With DD-PBE0 on HSE06 geometries, we obtain for Zn on Al's site next to interstitial H in wurtzite AlN (P63mc) (charge -1, spin 1/2, about Cs symmetry, nucleus: Al with 4 N at 1.87 to 1.90 Å, 4.0 Å from the atom with the most spin) (remark: this charge is never the stable one) a quadrupole coupling constant C_Q(²⁷Al) of 1.95 MHz and a net unpaired spin inside the atomic Voronoi polyhedron of 0.011 electrons.
With DD-PBE0 on HSE06 geometries, we obtain for Hf_Al-V_Al in sapphire (aluminum(III) oxide) (charge -3, spin 1/2, about C1 symmetry, nucleus: Al with 6 O at 1.81 to 2.00 Å, 3.42 Å from the atom with the most spin) (remark: the sign means little, as η is near 1) a quadrupole coupling constant C_Q(²⁷Al) of 3.41 MHz.